Computed values

compound  symmetry  method  result
InGaAlBSb4  Pm  PET-OMat-S (machine-learned potential)  shear modulus (Hill average) 25.62 GPa; Young's modulus (Hill average) 65.61 GPa; highest zone-centre vibration of the computed cell 468.7 cm⁻¹; energy of mixing from InGaAl2Sb4 and InGaB2Sb4 in the Amm2 structure 29.78 meV/atom; Poisson's ratio (Hill average) 0.281; Vickers hardness (empirical estimate) 3.868 GPa
V10CuAg  C2/m  PET-MAD-S 1.6 (machine-learned potential)  shear modulus (Hill average) 50.60 GPa; Young's modulus (Hill average) 137.7 GPa; highest zone-centre vibration of the computed cell 287.7 cm⁻¹; Poisson's ratio (Hill average) 0.360; longitudinal speed of sound in a polycrystal 5.754 km/s; transverse speed of sound in a polycrystal 2.690 km/s